Computed values

- sodium tungsten sulfide (Na₂WS₄) in I4̄2m: DFT (r2SCAN) calculated smallest direct band-gap energy E_g,dir 1.68 eV
- cesium vanadium fluoride (CsVF₆) in R3̄: hybrid DFT (HSE06) calculated smallest direct band-gap energy E_g,dir 5.22 eV
- Li₂Ge₃ON₄ in Cm: DFT (r2SCAN) calculated smallest direct band-gap energy E_g,dir 2.31 eV
- BiAlSCl₄ in I4̄: hybrid DFT (HSE06) calculated smallest direct band-gap energy E_g,dir 3.78 eV